First-principles data

Crystal; Symmetry; System; Theory; Cell volume per atom [Å^3/atom]
Al2PAs; R3m; -1% biaxial strain in the (0001) plane; SevenNet-l3i5 (machine-learned potential); 21.7